Computed values

In2Hf2O7 (space group C2/m); PW91; calculated band gap 2.60 eV
MnFeAs (space group P-62m), -1.5% biaxial strain in the (10-10) plane; DFT-PBE; calculated band gap 0.00 eV
PbZrO3 (space group P4mm, tetragonal); DFT-HSE06; calculated band gap 3.16 eV
ordered Hf0.25Zr0.75O2 (space group P1, triclinic); HSE06@PBE; calculated band gap 5.63 eV
ordered InTe0.5Se0.5 (space group R3m, rhombohedral); vdW-DF-C09 (remark: doubtful: the gap is so narrow that the bands may be crossed or inverted); calculated band gap 0.03 eV
GaAs (space group F-43m, cubic), fixed GaP cell; DFT-HSE06; calculated band gap 1.85 eV; vs experimental value: unstrained GaAs (cubic, F-43m): band gap = 1.35 eV
Hf3Zr2N5 (space group R-3m), -2% uniaxial strain along [1-100]; DFT-PBEsol; calculated band gap 0.00 eV
RuO4 (space group C2/c), +0.8% uniaxial strain along [001]; r²SCAN+D3(BJ); calculated band gap 2.59 eV
TaNbV2O10 (space group Pm), +2% uniaxial strain along [010], other dimensions held; DFT-PBE; calculated band gap 1.42 eV
PbS, nanosheet, fixed PbSe cell; DFT-HSE06; calculated band gap 2.31 eV
AuCu2I3 (space group P3m1, trigonal), uniaxial strain ∥ [11-20]: +2.4%; r²SCANh; calculated band gap 1.64 eV
Li5NCl2 (space group R-3m, rhombohedral), uniaxial strain ∥ [1-100]: +1.5%; r²SCAN+D3(BJ)-ATM; calculated band gap 2.54 eV